When CdAl4P4Se in R3m is calculated with r2SCAN meta-GGA, the isochoric specific heat at 298 K is 0.502 J/(g K).
When Ba2AlH7 in C2/c (at T = 300 K) is calculated with r2SCAN meta-GGA, the cubic forces at classical thermal displacements percent of harmonic is 21, the four phonon percent of heat carrying phonons scattering is 8 and the tunnelling percent of conductivity is 5.
We ran HSE06 + spin-orbit coupling on free holes in SrAgScTe3 in P21/m and found that its Seebeck coefficient at 600 K (doping 1e+18 per cm³) is 508 μV/K, its Seebeck coefficient at 600 K (doping 1e+19 per cm³) is 315 μV/K, its Seebeck coefficient at 600 K (doping 1e+20 per cm³) is 153 μV/K and its Seebeck coefficient at 600 K (doping 1e+21 per cm³) is 51 μV/K.
We ran r²SCAN + spin-orbit coupling on HgGeSe in C2/m (remark: The undoped crystal's own electrons and holes change the coefficient by 10 μV/K or more up to 10²⁰ per cm³ at 300 K, up to 10²⁰ at 600 K and up to 10²⁰ at 900 K, and the second set's often at heavier doping and lower temperature too. Those values, of which some even have their sign reversed, hang on the overlap, and on giving electrons and holes the same relaxation time. r2SCAN can close a real gap. HSE06 gives these bands no gap) and found that its undoped conductivity over relaxation time (third, 300 K) is 22 ×10¹⁸ per Ω m s, its undoped conductivity over relaxation time (third, 600 K) is 24 ×10¹⁸ per Ω m s and its undoped conductivity over relaxation time (third, 900 K) is 27 ×10¹⁸ per Ω m s.
When tetragonal Fe3B in I-4 (at T = 600 K) is calculated with r2SCAN meta-GGA, the frequency below which heat is carried (50%) is 76 cm-1 and the frequency below which heat is carried (90%) is 202 cm-1.
We ran r²SCAN+rVV10 on Ga2Te2S in Cc (at T = 300 K) and found that its lattice thermal conductivity within one 100 nm grain (a) is 1.2 W/(m K), its lattice thermal conductivity within one 100 nm grain (b) is 1.0 W/(m K) and its lattice thermal conductivity within one 100 nm grain (c) is 1.7 W/(m K).
When Ba2SnTe2S2 in P21/m is calculated with HSE06 + spin-orbit coupling, the undoped carriers of each sign (600 K) is 1.1e+14 per cm³ and the undoped carriers of each sign (900 K) is 1.5e+16 per cm³.
When ordered Hf0.5Zr0.5S3 in Pm is calculated with r²SCAN+rVV10, the theoretical least direct gap with spin-orbit coupling is 1.48 eV.
We ran r2SCAN meta-GGA on BeS in R3m and found that its formation energy is -1.22 eV/atom. As measured, BeS (zincblende, F-43m) has a formation enthalpy of -56 kcal/mol (298.15 K, solution calorimetry).
We ran HSE06 + spin-orbit coupling on free carriers (electrons) in BiTeCl in P63mc and found that its highest power factor over relaxation time (300 K) is 2.6 ×10¹⁰ W/(m K² s), its highest power factor over relaxation time (600 K) is 8.0 ×10¹⁰ W/(m K² s) and its highest power factor over relaxation time (900 K) is 14 ×10¹⁰ W/(m K² s).
When electrons in HgCd5O6 in C2/m is calculated with r²SCAN + spin-orbit coupling (remark: The undoped crystal's own electrons and holes change the coefficient by 10 μV/K or more up to 10²⁰ per cm³ at 300 K, up to 10²⁰ at 600 K and up to 10²⁰ at 900 K, and the second set's often at heavier doping and lower temperature too. Those values, of which some even have their sign reversed, hang on the overlap, and on giving electrons and holes the same relaxation time. r2SCAN can close a real gap), the Seebeck coefficient at 600 K (doping 1e+18 per cm³) is 2 μV/K, the Seebeck coefficient at 600 K (doping 1e+19 per cm³) is 0 μV/K and the Seebeck coefficient at 600 K (doping 1e+20 per cm³) is -17 μV/K.
When free carriers (electrons) in La2Ti3O9 in C2/m is calculated with r²SCAN + spin-orbit coupling, the Seebeck coefficient at 300 K (doping 1e+18 per cm³) is -557 μV/K, the Seebeck coefficient at 300 K (doping 1e+19 per cm³) is -360 μV/K, the Seebeck coefficient at 300 K (doping 1e+20 per cm³) is -174 μV/K and the Seebeck coefficient at 300 K (doping 1e+21 per cm³) is -39 μV/K.
When CuNbF6 in Fm-3m is calculated with r2SCAN meta-GGA, the energy above hull is 46 meV/atom, the cohesive energy is 4.75 eV/atom and the density is 3.34 g/cm³.
When antimonselite (Sb2Se3) is calculated with HSE06 + spin-orbit coupling, the undoped carriers of each sign (900 K) is 6e+16 per cm³.
When CsCuS4 in P212121 is calculated with r²SCAN + spin-orbit coupling (remark: The holes are so heavy that they may hop rather than move in bands, which the calculation assumes), the undoped conductivity over relaxation time (900 K) is 9.5e-05 ×10¹⁸ per Ω m s.
When Sn3SbF9 in Pbcm is calculated with r2SCAN meta-GGA, the highest phonon frequency is 578 cm-1, the highest longitudinal phonon frequency at gamma is 578 cm-1, the mean phonon frequency is 204 cm-1, the Debye temperature of the mean phonon frequency is 391 K, the widest phonon gap is 41 cm-1 and the zero point energy is 37.9 meV/atom.
When Ho3CuSiS7 in P63 is calculated with r2SCAN meta-GGA, the static dielectric constant is 15.2.
We ran r2SCAN meta-GGA on CsNa2Be6(BO3)5 in C2 and found that its theoretical least direct gap is 5.01 eV.
We ran PBEsol + spin-orbit coupling on CaAuIn2 in Cmcm and found that its resistivity rise at 300 K is 0.35 % per K, its resistivity at 77 K is 3.3 μΩ cm, its resistivity of 8nm wire along best of three axes at 300 K is 34 μΩ cm, its current weighted mean free path at 300 K is 13 nm, its Drude lifetime at 300 K is 16 fs and its electronic thermal conductivity by Wiedemann Franz at 300 K is 44 W/(m K).
We ran r2SCAN meta-GGA on InAl2F9 in P321 and found that its largest Pockels coefficient is 0.60 pm/V, its largest n3r is 1.71 pm/V and its largest n3r over the permittivity along the field is 0.35 pm/V.
When Sr3Zn2P4 in C2/m is calculated with r2SCAN meta-GGA, the mean on site force constant (Sr) is 78 N/m, the mean on site force constant (Zn) is 80 N/m and the mean on site force constant (P) is 109 N/m.
When Rb2Te2 in P-62m is calculated with r²SCAN+rVV10, the rms displacement along one axis at 0 K (Rb) is 0.058 Å and the rms displacement along one axis at 0 K (Te) is 0.051 Å.
We ran r2SCAN meta-GGA on Nd2O2S in P-3m1 (at T = 600 K) and found that its cubic forces at classical thermal displacements percent of harmonic is 21, its four phonon percent of heat carrying phonons scattering is 8 and its tunnelling percent of conductivity is 2.
We ran r²SCAN+rVV10 and r²SCAN on ordered MgTe0.2Se0.8 in I-4m2 (remark: signs depend on the cell's orientation) and found that its piezoelectric strain coefficient (d15) is -9.4 pC/N and its piezoelectric strain coefficient (d31) is -4.9 pC/N.